Simulation summary

## SnF4(s) (I4/mmm), etch reaction SnF4(s) + Hhfac(g) → SnF3(hfac)(g) + HF(g)
rev-vdW-DF2//r²SCAN+rVV10 results
remark: only r2SCAN+rVV10 has a lab check's verdict
energy of the overall reaction per atom removed: 1.38 eV

## bulk LaF3 (P-3c1), etch reaction LaF3(s) + H2O(g) → LaF2(OH)(g) + HF(g)
RPBE//r²SCAN+rVV10 results
remark: only r2SCAN+rVV10 has a lab check's verdict
energy of the overall reaction per atom removed: 3.10 eV

## fluorinated α-Al2O3(0001), with 15.3 F per nm², reaction Al* + 3 F* + HNMe2(g) → Al vacancy + AlF2(NMe2)(g) + HF(g) at a top Al atom (originally bonded to 3 O and 3 F), 1.37 nm² cell
RPBE//r²SCAN+rVV10 results
remark: r2SCAN+rVV10 missed its lab check on which materials etch
energy of the overall reaction per atom removed: 3.37 eV

## In2O3(s) (Ia-3), etch reaction 1/2 In2O3(s) + 3 HCl(g) + 2 NMe3(g) → InCl3(NMe3)2(g) + 1.5 H2O(g)
HSE06-D3(BJ)//r²SCAN+rVV10 results
remark: only r2SCAN+rVV10 has a lab check's verdict
energy of the overall reaction per atom removed: -2.85 eV

## AlF3(s) (R-3c), etch reaction AlF3(s) + 2 Hhfac(g) → AlF(hfac)2(g) + 2 HF(g)
ωB97M-V//r²SCAN+rVV10 results
remark: only r2SCAN+rVV10 has a lab check's verdict
energy of the overall reaction per atom removed: 2.17 eV

## (100)-oriented β-ZrF4 surface, reaction Zr* + 4 F* + 3 CH3OH(g) → Zr vacancy + ZrF(OCH3)3(g) + 3 HF(g) at a top Zr atom (originally bonded to 6 F), 1.54 nm² cell
r²SCAN+rVV10 results
remark: this method missed its lab check on which materials etch
energy of the overall reaction per atom removed: 4.81 eV

## (010) surface of fluorinated β-Ga2O3, 11.6 F atoms/nm², reaction Ga* + 3 F* + 3 Hacac(g) → Ga vacancy + Ga(acac)3(g) + 3 HF(g) at a top Ga atom (originally bonded to 3 F and 2 O), 1.37 nm² cell
r²SCAN+rVV10 results
remark: this method missed its lab check on which materials etch; the surface is metastable, as it has a lower form
energy of the overall reaction per atom removed: 3.69 eV

## InF3(s) (R-3c), etch reaction InF3(s) + CH3OH(g) → InF2(OCH3)(g) + HF(g)
RPBE//r²SCAN+rVV10 results
remark: only r2SCAN+rVV10 has a lab check's verdict
energy of the overall reaction per atom removed: 2.26 eV

## ZrF4(s) (C2/c), etch reaction ZrF4(s) + Hhfac(g) → ZrF3(hfac)(g) + HF(g)
ωB97M-V//r²SCAN+rVV10 results
remark: only r2SCAN+rVV10 has a lab check's verdict
energy of the overall reaction per atom removed: 2.50 eV

## HfF4(s) (C2/c), etch reaction HfF4(s) + CH3OH(g) → HfF3(OCH3)(g) + HF(g)
RPBE//r²SCAN+rVV10 results
remark: only r2SCAN+rVV10 has a lab check's verdict
energy of the overall reaction per atom removed: 0.90 eV

## amorphous HfO2 film surface carrying 6.7 fluorine atoms per nm², reaction Hf* + 4 F* + 4 Hacac(g) → Hf vacancy + Hf(acac)4(g) + 4 HF(g) at a top Hf atom (originally bonded to 5 F and 1 O), 1.19 nm² cell
r²SCAN+rVV10 results
remark: this method missed its lab check on which materials etch; one patch of a glass that a learned potential made; the surface is metastable, as it has a lower form
energy of the overall reaction per atom removed: 4.27 eV

## ScF3(100) at its fivefold site, reaction Sc* + 3 F* + 3 SiI4(g) → Sc vacancy + ScI3(g) + 3 SiFI3(g) at a top Sc atom (originally bonded to 5 F), 1.62 nm² cell
ωB97M-V//r²SCAN+rVV10 results
remark: r2SCAN+rVV10 missed its lab check on which materials etch; the vacancy's form may be peculiar to r2SCAN+rVV10
energy of the overall reaction per atom removed: 4.46 eV

## MgF2 (110), reaction Mg* + 2 F* + Ga(NMe2)3(g) → Mg vacancy + MgF(NMe2)(g) + GaF(NMe2)2(g) at a top Mg atom (originally bonded to 5 F), 1.58 nm² cell
rev-vdW-DF2//r²SCAN+rVV10 results
remark: r2SCAN+rVV10 missed its lab check on which materials etch
energy of the overall reaction per atom removed: 6.13 eV

## LaCl3(s) (P63/m), etch reaction LaCl3(s) + 3 Hacac(g) → La(acac)3(g) + 3 HCl(g)
HSE06-D3(BJ)//r²SCAN+rVV10 results
remark: only r2SCAN+rVV10 has a lab check's verdict
energy of the overall reaction per atom removed: 2.89 eV

## bulk YF3 (Pnma), etch reaction YF3(s) + HNMe2(g) → YF2(NMe2)(g) + HF(g)
RPBE//r²SCAN+rVV10 results
remark: only r2SCAN+rVV10 has a lab check's verdict
energy of the overall reaction per atom removed: 4.01 eV

## NiCl2 (10-14), reaction Ni* + 2 Cl* + pyridine(g) → Ni vacancy + NiCl2(py)(g) (py = pyridine) at a top Ni atom (originally bonded to 5 Cl), 1.44 nm² cell
r²SCAN+rVV10 results
remark: not checked against measurements
energy of the overall reaction per atom removed: 1.95 eV

## fluorinated monoclinic HfO2(-111), with 18.3 F per nm², reaction Hf* + 4 F* + 2 pyridine(g) → Hf vacancy + HfF4(py)2(g) (py = pyridine) at a top Hf atom (originally bonded to already come out onto the surface, 6.3 Å from its site, and has 6 F), in a rebuilt form of the surface, 1.31 nm² cell
HSE06-D3(BJ)//r²SCAN+rVV10 results
remark: not checked against measurements; the surface has many rebuilt forms, and lower ones may exist; the surface is metastable, as it has a lower form
energy of the overall reaction per atom removed: 0.52 eV

## MgCl2 (10-14), reaction Mg* + 2 Cl* + H(Me2amd)(g) → Mg vacancy + MgCl(Me2amd)(g) + HCl(g) (Me2amd = N,N'-dimethylacetamidinate) at a top Mg atom (originally bonded to 5 Cl), 1.56 nm² cell
rev-vdW-DF2//r²SCAN+rVV10 results
remark: r2SCAN+rVV10 missed its lab check on which materials etch
energy of the overall reaction per atom removed: 3.16 eV

## Y2O3(s) (Ia-3), etch reaction 1/2 Y2O3(s) + 3 HCl(g) + NH3(g) → YCl3(NH3)(g) + 1.5 H2O(g)
rev-vdW-DF2//r²SCAN+rVV10 results
remark: only r2SCAN+rVV10 has a lab check's verdict
energy of the overall reaction per atom removed: -0.29 eV

## Ni(111) with an adatom, reaction Ni* + 2 PF3(g) → Ni(PF3)2(g) at the added Ni atom (originally bonded to 3 Ni), 1.30 nm² cell
rev-vdW-DF2//r²SCAN+rVV10 results
remark: not checked against measurements
energy of the overall reaction per atom removed: -0.07 eV

## solid Cu (Fm-3m), etch reaction Cu(s) + CH3COOH(g) → Cu(CH3COO)(g) + 0.5 H2(g)
r²SCAN+rVV10 results
energy of the overall reaction per atom removed: 3.20 eV

## CuI(s) (F-43m), etch reaction CuI(s) + HNMe2(g) → Cu(NMe2)(g) + HI(g)
HSE06-D3(BJ)//r²SCAN+rVV10 results
remark: only r2SCAN+rVV10 has a lab check's verdict
energy of the overall reaction per atom removed: 4.92 eV

## non-crystalline AlOF, reaction Al* + 3 F* + PMe3(g) → Al vacancy + AlF3(PMe3)(g) at a top Al atom (originally bonded to 4 F and 2 O), in a rebuilt form of the surface, 1.39 nm² cell
RPBE//r²SCAN+rVV10 results
remark: not checked against measurements; one site of one small amorphous model
energy of the overall reaction per atom removed: 1.73 eV